Within r2SCAN+rVV10, Fd-3m C(111) on R-3 CrGeTe3(0001) is found to have a shortest film–substrate distance of 2.11 Å. Within r2SCAN+rVV10, Pnma SrZrO<sub>3</sub>(101)/Fd-3m Si(100) is found to have a shortest film–substrate distance of 1.69 Å and an interfacial dipole energy of -1.94 eV. Fm-3m Ir(111)/Fm-3m LiH(100) was studied in r2SCAN+rVV10, where its shortest film–substrate distance equals 1.67 Å and its interfacial dipole energy equals 3.95 eV. P2<sub>1</sub>2<sub>1</sub>2<sub>1</sub> GeF<sub>2</sub>(100)/P3<sub>2</sub>21 SiO<sub>2</sub>(10-10) was studied in r2SCAN+rVV10, where its shortest film–substrate distance equals 1.58 Å. P42/mnm Ti2N(110) on Pmc21 AlGaN2(100) [wurtzite (11-20)] was studied in r2SCAN+rVV10, where its shortest film–substrate distance equals 1.96 Å and its interfacial dipole energy equals -0.805 eV. Fm-3m Al(100) on Fm-3m SnTe(100) was studied in r2SCAN+rVV10, where its shortest film–substrate distance equals 2.86 Å and its interfacial dipole energy equals 0.232 eV. Pm-3m ScPt<sub>3</sub>(111)/R-3c Al<sub>2</sub>O<sub>3</sub>(0001) was studied in r2SCAN+rVV10, where its shortest film–substrate distance equals 2.14 Å and its interfacial dipole energy equals 0.761 eV. Within r2SCAN+rVV10, P63/mmc Cd(0001) on Fm-3m MgO(100) is found to have a shortest film–substrate distance of 2.75 Å and an interfacial dipole energy of 0.749 eV.